DFT results

With HSE06 on r2SCAN+rVV10 geometries, we obtain for a free-standing (001) film of 2 cation layers cut from monoclinic (P21/c) Hf0.5Zr0.5O2 (Hf and Zr in alternate planes, with 2 × (O replaced by 2 F) on each face per 27 Å² cell) (remark: this method missed its lab check; the k-mesh can miss a band edge) an ionisation potential from the bulk valence band maximum at the higher-vacuum-level face of 10.65 eV and an ionization energy (IE) from the bulk VBM to the lower of the two faces' vacuum levels of 10.55 eV.

Calculations on a freestanding (112)-oriented tetragonal HfO2 (P42/nmc) thin film with a thickness of 8 cation layers (indexed on a 3.6 × 3.6 × 5.2 Å cell, at +3% biaxial strain, bare) with HSE06 on r2SCAN+rVV10 geometries (remark: not checked against measurements; the film left that phase as it relaxed, and what it became depends on the search; the k-mesh can miss a band edge) yield a two-surface average ionization energy (IE) of 7.84 eV, a mean electron affinity of the two faces of 1.71 eV and a theoretical energy gap (counting any surface states) of 6.13 eV.

Calculations on a substrate-free ZrO2 film with a thickness of 8 cation layers, cut parallel to the (011) plane of the polar Pca21 crystal (polar axis c, with 1 × (F⁻ added on the positive face and O replaced by F on the negative face) per 38 Å² cell) with HSE06 on r2SCAN+rVV10 geometries (remark: this method missed its lab check; the k-mesh can miss a band edge) yield an ionisation energy from the bulk band edge (polarisation's positive face) of 9.34 eV and an ionisation energy I from bulk Ev at the surface with negative bound charge of 7.20 eV.